DFT results

compound & case & functional & remark & result \\
\hline
Ba-substituted polar orthorhombic HfO$_{2}$ with Ba on 6.25% of cation sites and 3.12% of the O sites vacant to compensate it & zero stress, one Hf$_{30}$Ba$_{2}$O$_{62}$ special quasirandom structure (SQS) & r2SCAN+rVV10 & - & mean Born dynamical charge of Ba 2.86 e; mean Born dynamical charge of Hf 5.16 e; mean Born dynamical charge of O -2.59 e \\
Ba-substituted polar orthorhombic ZrO$_{2}$ with Ba on 6.25% of cation sites and 3.12% of the O sites vacant to compensate it & zero stress, one Zr$_{30}$Ba$_{2}$O$_{62}$ special quasirandom structure (SQS) & r2SCAN+rVV10 & - & mean Born dynamical charge of Ba 2.85 e; mean Born dynamical charge of Zr 5.33 e; mean Born dynamical charge of O -2.67 e \\
ZrO$_{2}$, tetragonal, S.G. P42/nmc, cation sites 6.25% Ba and 6.25% W & zero stress, one Zr$_{28}$Ba$_{2}$W$_{2}$O$_{64}$ special quasirandom structure (SQS) & r2SCAN+rVV10 & the tetragonal cell is distorted, and is tetragonal only on average & mean Born dynamical charge of Ba 2.87 e; mean Born dynamical charge of Zr 5.43 e; mean Born dynamical charge of W 6.33 e; mean Born dynamical charge of O -2.66 e \\
Ba-substituted polar orthorhombic ZrO$_{2}$ with Ba on 6.25% of cation sites and 3.12% of the O sites vacant to compensate it & (111) film, biaxial strain ε = -2%, one quasi-random cation arrangement in a Zr$_{30}$Ba$_{2}$O$_{62}$ cell & r2SCAN+rVV10 & - & mean Born dynamical charge of Ba 2.87 e; mean Born dynamical charge of Zr 5.33 e; mean Born dynamical charge of O -2.67 e \\
barium-doped Hf$_{0.25}$Zr$_{0.75}$O$_{2}$, monoclinic P21/c polymorph, 6.25% cation-site substitution, 3.12% of O sites vacant as compensation & zero stress, one Zr$_{23}$Hf$_{7}$Ba$_{2}$O$_{62}$ special quasirandom structure (SQS) & r2SCAN+rVV10 & - & mean Born dynamical charge of Ba 2.88 e; mean Born dynamical charge of Zr 5.22 e; mean Born dynamical charge of Hf 5.22 e; mean Born dynamical charge of O -2.62 e \\
tetragonal (P42/nmc) HfO2 with Ba on 6.25% of the cation sites and Mo on 6.25% of the cation sites & stress-free, one quasi-random Hf28Ba2Mo2O64 cell & r2SCAN+rVV10 & the tetragonal cell is distorted, and is tetragonal only on average & mean Born dynamical charge of Ba 2.88 e; mean Born dynamical charge of Hf 5.27 e; mean Born dynamical charge of Mo 5.88 e; mean Born dynamical charge of O -2.58 e \\
P42/nmc-phase Hf$_{0.5}$Zr$_{0.5}$O$_{2}$ whose cation sites are 6.25% Ba and whose O sites are 3.12% vacant, the vacancies compensating the dopant & Hf$_{15}$Zr$_{15}$Ba$_{2}$O$_{62}$ SQS supercell, one configuration, matched to the polar phase's (001) plane at +2% biaxial strain, own lowest-energy orientation & r2SCAN+rVV10 & the tetragonal cell is distorted, and is tetragonal only on average & mean Born dynamical charge of Ba 2.83 e; mean Born dynamical charge of Hf 5.20 e; mean Born dynamical charge of Zr 5.29 e; mean Born dynamical charge of O -2.63 e \\
P42/nmc-phase ZrO$_{2}$ whose cation sites are 3.12% Ba and whose O sites are 1.56% vacant, the vacancies compensating the dopant & Zr$_{31}$BaO$_{63}$ SQS supercell, one configuration, matched to the polar phase's (111) plane at +2% biaxial strain, own lowest-energy orientation & r2SCAN+rVV10 & the tetragonal cell is distorted, and is tetragonal only on average & mean Born dynamical charge of Ba 2.79 e; mean Born dynamical charge of Zr 5.37 e; mean Born dynamical charge of O -2.69 e \\